DFT results

DFT-r2SCAN run on Ge2Mn2Ni (space group P-6m2, no. 187) finished: mean atomic volume = 14.8 Å³ per atom
The DFT code (rVV10) run on MOF-74(Mg) with 3 out of 6 Mg atoms replaced by Mn and F on the aromatic rings finished: PH3 binding energy (BE) = 66.2 kJ mol⁻¹, CO2 binding energy (BE) = 52.9 kJ mol⁻¹, largest included sphere diameter = 11.6 angstrom, restricting pore diameter = 10 angstrom
DFT-r2SCAN run on fluorite-type PtGa2 (space group Fm-3m) finished: formation energy = -0.63 eV atom⁻¹
DFT-HSE06 run on AgLi3Te2 (space group Ibam, no. 72) finished: theoretical smallest direct gap = 2.73 eV
PBEsol run on MoS2: monolayer MoS2 with 2 C and 2 H added, and 2 S removed, structure ceebb0 finished: energy relative to the starting structure = -0.34 eV
DFT-r2SCAN run on Mg3Rh8Sn3Tl4 (space group I4/mmm, no. 139) finished: magnetic moment = 0.00 μ_B/atom
r2SCAN+rVV10 run on ClF3InK (space group Cmcm, no. 63) finished: magnetic moment = 0.00 μ_B/atom
DFT-PBE run on Pb4Rh4Sr3 (space group I4/mmm, no. 139) finished: magnetic moment = 0.00 μ_B/atom